Computed values

O on N's site (3.5 Å into the electrode from the electrode's outer plane that the polarization points towards; nearest its centre are O at 0.0 Å, Ti at 2.2 Å and Ti at 2.2 Å) in a stack of TiN(111)–orthorhombic Hf0.5Zr0.5O2–TiN(111) sandwich structure with its oxygen content raised by 5.6 atoms/nm² was studied in PBEsol on r2SCAN geometries (remark: atoms' shifts narrowly missed their lab check; one small model of the interface; the oxide has a head-to-head domain wall), where its mean defect-induced chemical shift of the titanium 2p binding energy (initial state, 5 atoms at 2.2 Å from the defect centre) equals -0.01 eV, its defect-induced Ti 2p BE shift in the initial-state approximation (one atom, 2.3 Å from the defect center) equals -0.03 eV, its defect-induced N 1s BE shift in the initial-state approximation (one atom, 2.9 Å from the defect center) equals 0.01 eV and its mean defect-induced chemical shift of the nitrogen 1s binding energy (initial state, 9 atoms at 3.0 Å from the defect centre) equals 0.02 eV.